Simulation summary

formula  space group  case  method  remark  result
Pt7Ag5  P2/m  Au substituting for Ag (next to 5 Ag and 7 Pt), 1 in 10  r2SCAN+D3(BJ)  -  electronic DOS in a window of about ±0.4 eV centered on the Fermi energy 0.773 states/eV per atom
tetragonal BPd₄Pt₂Y₂  I4/mmm  -  r2SCAN+rVV10  -  electronic DOS in a window of about ±0.4 eV centered on the Fermi energy 0.342 states/eV per atom
SnSi3CGe3  R3m  -  GFN1-xTB (tight binding)  -  electronic DOS in a window of about ±0.4 eV centered on the Fermi energy 0.152 states/eV per atom
cubic CaLaMg₂  Fm3̄m  neutral Ca vacancy (V_Ca), 32-site supercell  r²SCAN  -  electronic DOS in a window of about ±0.4 eV centered on the Fermi energy 0.850 states/eV per atom
tetragonal Pt₆VZr  P4/mmm  neutral Zr vacancy (Vac_Zr), 32-site supercell  r2SCAN+D3(BJ)  -  electronic DOS in a window of about ±0.4 eV centered on the Fermi energy 0.699 states/eV per atom; spin polarization near the Fermi level 32.67 %; highest spin moment of any atom 1.542 μ_B
tetragonal MgRh₅Y₄  P4/mmm  neutral Rh vacancy (V_Rh) (site 1 of 3), 40-site supercell  DFT-LDA  -  electronic DOS in a window of about ±0.4 eV centered on the Fermi energy 0.486 states/eV per atom
TaNbW2Co8  P3m1  neutral W vacancy (next to 12 Co, 1 Nb and 3 Ta), 36-atom cell  GGA-PBEsol  -  electronic DOS in a window of about ±0.4 eV centered on the Fermi energy 1.437 states/eV per atom; spin polarization near the Fermi level -5.36 %; net spin magnetization integrated over the cell 7.609 μ_B; highest spin moment of any atom 0.536 μ_B
IrO2  P42/mnm  Cd substituting for Ir, 1 in 8  GGA-PBEsol  -  electronic DOS in a window of about ±0.4 eV centered on the Fermi energy 0.523 states/eV per atom
orthorhombic Al₅CoSc₃  Amm2  -  GGA-PBEsol  -  electronic DOS in a window of about ±0.4 eV centered on the Fermi energy 0.548 states/eV per atom
tetragonal BaMn₄P₄Y  P4/mmm  -  GGA-PBEsol  -  electronic DOS in a window of about ±0.4 eV centered on the Fermi energy 0.711 states/eV per atom; spin polarization near the Fermi level -26.67 %; highest spin moment of any atom 1.378 μ_B
hexagonal Bi₅La₃Ti  P6₃/mcm  -  HSE  doubtful  electronic DOS in a window of about ±0.4 eV centered on the Fermi energy 0.249 states/eV per atom
Ca4Ga8SnGe3  I4/mmm  -  GGA-PBEsol  -  electronic DOS in a window of about ±0.4 eV centered on the Fermi energy 0.423 states/eV per atom
RbTi5Se8  C2/m  neutral Ti interstitial, 28-atom cell  HSE  -  electronic DOS in a window of about ±0.4 eV centered on the Fermi energy 0.443 states/eV per atom
cubic AlAuCuMn  F4̄3m  -  r²SCAN  -  electronic DOS in a window of about ±0.4 eV centered on the Fermi energy 0.325 states/eV per atom; spin polarization near the Fermi level -17.64 %; highest spin moment of any atom 3.941 μ_B
trigonal NO₂Ti₆  P3̄1m  neutral O vacancy (V_O), 27-site supercell  HSE  -  electronic DOS in a window of about ±0.4 eV centered on the Fermi energy 0.404 states/eV per atom
hexagonal Ag₃InZn₃  P6₃/m  -  GGA-PBEsol  -  electronic DOS in a window of about ±0.4 eV centered on the Fermi energy 0.243 states/eV per atom
Li7Mn5O12  P2/m  -  GGA-PBEsol  -  electronic DOS in a window of about ±0.4 eV centered on the Fermi energy 0.279 states/eV per atom; spin polarization near the Fermi level -95.69 %; highest spin moment of any atom 2.177 μ_B
triclinic Ga₃In₄SeTe₆  P1̄  neutral Se on the In site (Se_In) (next to 1 Se and 5 Te), 28-site supercell  BEEF-vdW  -  electronic DOS in a window of about ±0.4 eV centered on the Fermi energy 0.408 states/eV per atom
tetragonal Ru₅Sn₇  I4mm  Si on the Sn site (Si_Sn) (site 3 of 3), 1 of 21 replaced  GGA-PBEsol  -  electronic DOS in a window of about ±0.4 eV centered on the Fermi energy 0.696 states/eV per atom
tetragonal MgSn₃  I4/mmm  neutral Mg vacancy (V_Mg), 32-site supercell  r²SCAN  -  electronic DOS in a window of about ±0.4 eV centered on the Fermi energy 0.490 states/eV per atom
L21 AlMn₂Ti  -  -  rMS-RPBEl  doubtful  electronic DOS in a window of about ±0.4 eV centered on the Fermi energy 0.545 states/eV per atom; spin polarization near the Fermi level -80.32 %; highest spin moment of any atom 1.928 μ_B
rhombohedral C₅MoSi₂Ti₂  R3m  -  WC  -  electronic DOS in a window of about ±0.4 eV centered on the Fermi energy 0.359 states/eV per atom
monoclinic Ge₃Sn  C2  -  mBEEF  -  electronic DOS in a window of about ±0.4 eV centered on the Fermi energy 0.038 states/eV per atom
hexagonal S₃SbSc₄  P6₃/mmc  -  DFT-LDA  -  electronic DOS in a window of about ±0.4 eV centered on the Fermi energy 0.496 states/eV per atom
orthorhombic B₄Ir₅La₂  Fmmm  neutral Ir vacancy (V_Ir) (site 1 of 3), 33-site supercell  HSE  -  electronic DOS in a window of about ±0.4 eV centered on the Fermi energy 0.194 states/eV per atom
orthorhombic GeSi₂Ti₅  Ama2  neutral Ti on the Ge site (Ti_Ge), 32-site supercell  optB88-vdW  -  electronic DOS in a window of about ±0.4 eV centered on the Fermi energy 0.828 states/eV per atom
rhombohedral Pd₃S₂Te  R32  -  GGA-PBEsol  -  electronic DOS in a window of about ±0.4 eV centered on the Fermi energy 0.560 states/eV per atom
HfFe5  F-43m  Al substituting for Fe (16-fold site), 1 in 20  GGA-PBEsol  -  electronic DOS in a window of about ±0.4 eV centered on the Fermi energy 0.896 states/eV per atom; spin polarization near the Fermi level -21.50 %; net spin magnetization integrated over the cell 35.62 μ_B; highest spin moment of any atom 2.794 μ_B
monoclinic Ca₂Cu₉Y  C2/m  -  HSE  -  electronic DOS in a window of about ±0.4 eV centered on the Fermi energy 0.399 states/eV per atom
orthorhombic PtS₂SnTe₂  Imm2  -  GGA-PBEsol  -  electronic DOS in a window of about ±0.4 eV centered on the Fermi energy 0.280 states/eV per atom
hexagonal C₃Mo₂W  P6̄2m  Ge on the C site (Ge_C), 1 of 18 replaced  r²SCAN  -  electronic DOS in a window of about ±0.4 eV centered on the Fermi energy 0.220 states/eV per atom
triclinic C₃Cr₂N₅Ti₆  P1  neutral Ti vacancy (V_Ti) (site 1 of 6), 32-site supercell  vdW-DF2  -  electronic DOS in a window of about ±0.4 eV centered on the Fermi energy 0.395 states/eV per atom; spin polarization near the Fermi level 25.89 %; net spin magnetization integrated over the cell 8.623 μ_B; highest spin moment of any atom 2.143 μ_B